Calculated properties

DFT-r2SCAN gives an O atom (bonded to 2 In and 2 Zn; 2.98 Å from the defect) at interstitial H (charge -1; as H on metal; nearest metals Zn at 1.7 Å, Zn at 1.9 Å, Zn at 2.1 Å, Ga at 2.7 Å and Zn at 2.7 Å) in reduced-density amorphous InGaZnO4 (ρ = 5.53 g cm⁻³) (remark: not checked against measurements; a learned potential made the glass; usually not the lowest form at this charge; without the cell's charged background, about 0.2 eV higher per unit of positive charge; with the core hole its sign may differ) an initial-state O 1s core-level binding energy shift relative to the O average in the defect-free film of -0.27 eV and an initial-state contribution to the O 1s binding energy shift, referenced to the same atom with no defect present of -0.22 eV.